Calculated properties

1. dissociation of RuO(chd)* into RuO* and chd* on Ru(0001), chd: 1,3-cyclohexadiene: RPBE//rev-vdW-DF2 (remark: this method puts whole depositions too far uphill) reaction energy (each species adsorbed separately) 0.04 eV
2. elementary step MoO<sub>2</sub>* → MoO* + O* on Si-covered Mo(321) with 16.2 preadsorbed Si atoms per nm², lateral cell area: 1.11 nm²: RPBE//rev-vdW-DF2 (remark: this method puts whole depositions too far uphill; the surface itself rearranges) reaction energy (each species adsorbed separately) -0.27 eV